DFT results

| Compound | Case | Method | Remark | Change in transition-state energy from the clean surface, with both energies relative to the gas [eV] |
|---|---|---|---|---|
| reaction SiH4* → SiH3* + H* on Ni-terminated δ-Ni2Si(100) (axes b < a < c) precovered with 1.9 (EtCp) per nm² | cell cross-section 1.57 nm^2 | optB88-vdW//rev-vdW-DF2 | the same calculation in rev-vdW-DF2 missed its lab check on clean surfaces' barriers; the clean surface's cell may differ in width; the top lies below the separated reactants or products | 0.20 |
| MoCl<sub>5</sub>* dissociation to MoCl<sub>4</sub>* + Cl* on Cl/Mo(110) with an initial coverage of 8.0 Cl atoms/nm² | cell cross-section 1.12 nm^2 | RPBE//rev-vdW-DF2 | the barrier may be too high, as the path starts above the reactants' lowest state; the layer rearranges into a higher form than its reference, and a lower one may exist; the barrier may be too low, as DFT didn't follow the whole path; the clean surface's value is doubtful; it binds differently on the clean surface; the top lies below the separated reactants or products | 5.46 |
| reaction Ru(CH3C(O)CHC(CH2)O)(acac)2* → Ru(acac)2* + CH3C(O)CHC(CH2)O* on Ru(0001) precovered with 15.7 Si per nm² | 1.59 nm² cell, acac: acetylacetonate | RPBE//rev-vdW-DF2 | the search may have missed a lower arrangement of the layer; it binds differently on the clean surface; the clean surface's cell may differ in width | -0.56 |
| surface reaction NH<sub>3</sub>* → NH<sub>2</sub>* + H* on the (111) face of iridium at an initial methylcyclopentadienyl (MeCp) coverage of 1.2 nm⁻² | cell cross-section 1.61 nm^2 | rev-vdW-DF2 | this method missed its lab check on clean surfaces' barriers; the clean surface's cell may differ in width | 0.15 |
| reaction Ti(N(CH3)2)4* → Ti(N(CH3)2)3* + N(CH3)2* on Si-terminated C54-TiSi2(111) precovered with 8.8 Cl per nm² | cell cross-section 1.82 nm^2 | r2SCAN+rVV10//rev-vdW-DF2 | the same calculation in rev-vdW-DF2 missed its lab check on clean surfaces' barriers; the surface itself rearranges; the layer rearranges into a higher form than its reference, and a lower one may exist; may include a further rebuilding of the surface; the clean surface was searched harder than the layer; only an estimate, as no saddle converged; it binds differently on the clean surface | 1.18 |
| reaction SiCl2SiCl3* → SiCl3* + SiCl2* on Si-terminated tetragonal MoSi2(112) precovered with 3.2 CH per nm² | cell cross-section 1.24 nm^2 | r2SCAN+rVV10//rev-vdW-DF2 | the same calculation in rev-vdW-DF2 missed its lab check on clean surfaces' barriers; the barrier may be too high, as the path starts above the reactants' lowest state; the surface itself rearranges; the clean surface's value is doubtful | 0.05 |
| reaction NH3* + F* → NH2* + HF* on Rh(111) precovered with 6.0 N per nm² | cell cross-section 1.01 nm^2 | rev-vdW-DF2 | this method missed its lab check on clean surfaces' barriers; the layer has a lower arrangement that the search missed | 0.22 |
| reaction (Cp)* → cyclo[CCHCHCHCH]* + H* on Si-terminated CoSi2(111) precovered with 2.0 Co(Cp) per nm² | cell cross-section 1.49 nm^2 | optB88-vdW//rev-vdW-DF2 | the same calculation in rev-vdW-DF2 missed its lab check on clean surfaces' barriers; the clean surface's cell may differ in width | -0.11 |
| reaction Cu(hfac)2* → Cu(CF3C(O)CC(CF3)O)(hfac)* + H* on Al-terminated θ-CuAl2(001) precovered with 15.9 Al per nm² | 1.83 nm² cell, hfac: hexafluoroacetylacetonate | r2SCAN+rVV10//rev-vdW-DF2 | the same calculation in rev-vdW-DF2 missed its lab check on clean surfaces' barriers; only an estimate, as no saddle converged; it binds differently on the clean surface | 1.60 |